{"formula": "chalcopyrite CdGeAs2", "sg": "I-42d", "case": "Sb substituting for As, 1 in 16", "xc": "hybrid DFT (HSE06)", "substitutional energy [eV]": 0.4}
{"formula": "SeTe₅Zn₆", "sg": "Cm", "case": "Au_Zn (site 3 of 6), 1 out of 18", "xc": "DFT (r2SCAN)", "substitutional energy [eV]": 1.8}
{"formula": "MgWRh2", "sg": "P4/mmm", "case": "Zr substituting for W, 1 in 8", "xc": "hybrid DFT (HSE06)", "substitutional energy [eV]": -1.7}
{"formula": "barium nickelate", "sg": "P6₃mc", "case": "Cs_Ba, 1 out of 6", "xc": "DFT (PBEsol)", "substitutional energy [eV]": 4.5}
{"formula": "ZnInGeN3", "sg": "P21", "case": "Ga substituting for Ge, 1 in 6", "xc": "DFT (r2SCAN)", "substitutional energy [eV]": 1.2}
{"formula": "ordered Sn₀.₅Ge₀.₅Te", "sg": "Pm", "case": "Pb_Ge (site 2 of 2), 1 out of 8", "xc": "PET-OMat-S (machine-learned potential)", "substitutional energy [eV]": -0.6}
{"formula": "Pt₃Se₅Te₃V", "sg": "P3m1", "case": "In_Pt (site 3 of 3), 1 out of 9", "xc": "SevenNet-l3i5 (machine-learned potential)", "remark": "doubtful: it includes the strain energy of another functional's geometry", "substitutional energy [eV]": 0.3}
{"formula": "Ga₂Sc₅Te", "sg": "Fmmm", "case": "Al_Ga, 1 out of 8", "xc": "hybrid DFT (HSE06)", "substitutional energy [eV]": 0.5}